Simulation summary

formula; symmetry; system; method; remark; result
Ba2Sc2O5; Pbam; -; HSE06; -; "theoretical minimum direct band gap 4.34 eV; mass per unit volume 5.26 g/cm³; formation energy with respect to competing phases 17 meV/atom"
SrIrIn4; Pmma; -; r2SCAN, for the best-conducting or the mean polarisation; above a zero of ε1 at 0.78 eV that is too damped to count; lowest plasmon resonance energy (max-conductivity or avg. polarization) 12.27 eV
MgMn2(PO4)2; P-1; -; r2SCAN+U, Reuss's bound at 300 K; -; bulk modulus at 300 K (Reuss average, r2SCAN+U) 75.6 GPa
Ca2Rh3In; R-3m; -; r2SCAN; -; bulk modulus K 110 GPa
CoB; Pnma; -; r2SCAN; -; "shear modulus μ 164 GPa; modulus of elasticity 422 GPa"
Bi4TeSe2; R-3m; (10-11)-oriented surface; r2SCAN+D4; -; work function φ 4.46 eV
CuAlSeS; I212121; -; r2SCAN; -; "r2SCAN-BTE κl ∥ a at 300 K 5.19 W/(m·K); κL along b at 300 K (r2SCAN, phonon BTE) 5.00 W/(m·K); κL along c at 300 K (r2SCAN-BTE) 5.11 W/(m·K); κ-weighted median phonon MFP (r2SCAN, BTE, 300 K) 144.5 nm; direction-averaged phonon thermal conductivity of the isotopically pure crystal at 300 K from the Boltzmann transport equation with r2SCAN 5.13 W/(m·K); 4-phonon to total scattering rate ratio for heat-carrying modes (phonon BTE, r2SCAN, 300 K) 13.8 %"
Al17O21N3; P1; -; r2SCANh; -; "high-frequency dielectric constant 3.11; lowest optical phonon frequency at Γ 174 1/cm; ω_max(Γ) with LO–TO splitting 997 1/cm"
KAlSb4; Pnma; (103)-oriented surface; r2SCAN; perhaps lowered by a distortion; surface energy per unit area 0.45 J/m^2
CaCu6Ge2; R-3m; -; r2SCAN; -; theoretical band-gap energy 0.00 eV
AgCdGaTe3; C222; -; r2SCAN; -; enthalpy of formation -0.40 eV atom⁻¹
chalcopyrite zinc silicon diarsenide; -; -; derived from AMSET without the carriers' screening of phonons (r2SCAN's bands fitted to HSE06's, with spin-orbit coupling), and from the phonons' Boltzmann equation (r2SCAN); -; peak n-type ZT at 600 K with the lattice thermal conductivity scaled from 300 K 0.308